Computed values

Calculations on monoclinic InPS₂Te₂ (space group C2) with PBE+D3(BJ) yield a theoretical density of 4.394 g/cm3, a mean NN distance of 2.307 Å, a lattice constant a of 8.576 Å, a cell parameter along the c axis of 5.732 Å, a β (conventional cell) of 131.3 ° and an average distance from the In site to its 2 nearest neighbors of 2.584 Å.
With GFN1-xTB (tight binding), we obtain for tetragonal Pb₄HgSe₅ (space group I4/mmm) a mean atomic volume of 25.5 Å^3/atom.